First-principles data

BaSbAsP (space group C2) by DFT (PBEsol) => DOS within ~0.4 eV of EF 0.166 states/eV per atom, excess enthalpy over a mechanical mixture of C2/m BaSbAs2 and C2/m BaSbP2 9.822 meV/atom
TaRhNi2 (space group Amm2), neutral vacant Rh site, 32-atom supercell by r2SCAN+SOC => DOS within ~0.4 eV of EF 0.477 states/eV per atom
Mg3Zr2 (space group R-3m), Ti substituting for Zr, 1 in 14 by HISS => DOS within ~0.4 eV of EF 0.489 states/eV per atom
La2ScPd4Si3 (space group C222) by r2SCAN meta-GGA => DOS within ~0.4 eV of EF 0.600 states/eV per atom